Simulation summary

Within transition-state theory on rev-vdW-DF2//r2SCAN+rVV10, the reaction O-H* + Ru(EtCp)2 → O-Ru(EtCp)* + EtCpH (Ru(EtCp)2 = bis(ethylcyclopentadienyl)ruthenium) on amorphous Al₂O₃ with 7.2 OH per 100 Å² of surface (1.11 nm² supercell, gas pressure 10 Pa) (remark: this method missed its lab check on sticking probabilities; includes a surface proton's move; one patch of a glass that a learned potential made; the slab has a lower form) is found to have an Arrhenius activation energy for reaction from the adsorbed state (250 °C) of 1.88 eV and a log10 of the rate constant from the adsorbed state in s⁻¹ at 250 °C of -6.7.
Within r2SCAN+rVV10, the reaction HfCl4 → HfCl3* + Cl* at a full inhibitor layer of acetic acid (bound by AcOH → C2H3O2* + ½ H2; 7.6 per nm²) on bare Ru(0001) (1.57 nm² cell) (remark: the inhibitors move aside, over an unknown barrier) is found to have a d(Hf–Cl) of the reacting pair at the TS of 3.26 angstrom and a d(Cl–Ru) of the reacting pair at the TS of 2.47 angstrom.
Within PBEsol, Al in Fm-3m (in tension along [110], other stresses relaxed) (remark: not checked against measurements) is found to have an engineering strain at the peak of the tensile stress–strain curve of 13.8 %.
Within rev-vdW-DF2//r2SCAN+rVV10, HCl/Ge(100)-p(2×2), clean surface with buckled dimers (coverage 0.78 × 10¹⁴ cm⁻², molecular state) (remark: the same calculation in r2SCAN+rVV10 missed its lab check; at best metastable, as a reacted form is lower in r2SCAN+rVV10) is found to have an adsorption energy, defined as E(adsorbate/surface) − E(surface) − E(free adsorbate) of -0.33 eV.
Within r2SCAN+rVV10, the band of the rock of BH2 bonded to Ge (one mode per cell) at the reacting site after the step BH3(g) → BH2* + H* (at neighbouring atoms of two dimers in one row (bare Si and bare Ge)) on clean Si(001)-(2×1) surface (computational cell 2.4 nm² in area) (remark: the product may have lower forms) is found to have an ω_harm of 624 cm-1 and a harmonic frequency ω of the deuterated analog (D for H) of 479 cm-1.
Within ωB97M-V/C-PCM//B3LYP-D4, hydrolytic cleavage of the gallium–arsenic bond of the GaAs model compound Ga(OH)₂(H₂O)-AsH₂ by H2O in an aqueous medium (neat H₂O, hydrolytic route, 3 added explicit H₂O) (remark: this method missed its lab check; includes the metal's uptake of water; the metal may hold too few waters) is found to have a ΔGRC relative to isolated reactants (T = 25 °C) of -11.4 kJ mol⁻¹, a TS1 Gibbs energy minus the sum of the isolated reactant Gibbs energies (H transfer, T = 25 °C) of 79.2 kJ mol⁻¹, a ΔG(intermediate) vs. separated reactants (bond intact, no new ligand on the metal except H2O, 25 °C) of 52.8 kJ mol⁻¹ and a G_rel of the product complex (25 °C, reference: infinitely separated reactants) of 5.3 kJ mol⁻¹.
ScPtGa in Pnma (r2SCAN structure, axes b < a < c) was studied in HSE06, where its G/A (ballistic) across (001) equals 0.387 ×10¹⁵ S/m², its G/A (ballistic) across (100) equals 0.628 ×10¹⁵ S/m², its G/A (ballistic) across (010) equals 0.506 ×10¹⁵ S/m², its G/A (ballistic) across (110) equals 0.593 ×10¹⁵ S/m², its G/A (ballistic) across (101) equals 0.585 ×10¹⁵ S/m² and its G/A (ballistic) across (011) equals 0.485 ×10¹⁵ S/m².
The reaction BuNH2 → C4H10N* + H* (by N-H scission, opening one of the surface's Si-O bonds; BuNH2 = butylamine) on amorphous SiO2 with 4.1 OH per nm² (1.45 nm² cell) was studied in optB88-vdW//r2SCAN+rVV10 (remark: r2SCAN+rVV10 missed its lab check on barriers; one patch of a glass that a learned potential made; the slab has a lower form), where its activation barrier from the adsorbed state equals 1.66 eV and its saddle-point energy relative to the isolated reactants equals 0.16 eV.
P42/nmc tetragonal ZrO₂, Gd on 6.25% of cation sites, compensating O vacancies on 1.56% of O sites (0% biaxial strain relative to the polar phase's (111) plane, lowest-energy orientation for this phase, one Zr₃₀Gd₂O₆₃ SQS cell) was studied in r2SCAN+rVV10 (remark: not checked against measurements), where its shortest edge length of the pseudo-cubic unit cell equals 5.100 angstrom, its pseudocubic lattice parameter bpc, with apc ≤ bpc ≤ cpc equals 5.113 angstrom and its longest pseudocubic lattice parameter equals 5.207 angstrom.
Within scalar-relativistic Hartree-Fock, an isolated pair of neutral Ca atoms (lowest electronic state found, head-on collision, by centre-of-mass energy) (remark: not checked against measurements) is found to have a closest-approach distance at 1 eV of 2.960 angstrom, a closest-approach distance at 3 eV of 2.418 angstrom, a closest-approach distance at 10 eV of 1.796 angstrom, a closest-approach distance at 30 eV of 1.384 angstrom, a closest-approach distance at 100 eV of 0.996 angstrom and a closest-approach distance at 300 eV of 0.730 angstrom.
Within LAK on r2SCAN geometries, an H atom (neighbours Ga at 1.72 Å (which has 4 O), In at 1.88 Å (5 O); nearest O at 2.46 and 2.47 Å) at interstitial H (charge -1; as H on metal; nearest metals Ga at 1.7 Å, In at 1.9 Å, Zn at 2.7 Å, In at 3.1 Å and Zn at 3.2 Å) in amorphous multicomponent oxide with In, Ga and Zn cations in a mole ratio of 1:1:2 (remark: such values missed their lab check, which had only other elements; a learned potential made the glass; usually not the lowest form at this charge) is found to have an electric quadrupole coupling constant C_Q of the ²H nucleus of 0.080 MHz and an electric field gradient asymmetry parameter of 0.14.
Within HSE06 on r2SCAN+rVV10 geometries, Ca-doped monoclinic HfO₂ (P21/c) with Ca on 6.25% of cation sites and charge-compensating vacancies on 3.12% of O sites (0 GPa, Hf₃₀Ca₂O₆₂ quasirandom supercell, single configuration) (remark: not checked against measurements) is found to have an energy relative to the polar orthorhombic Pca2_1 phase of -54.0 meV per formula unit.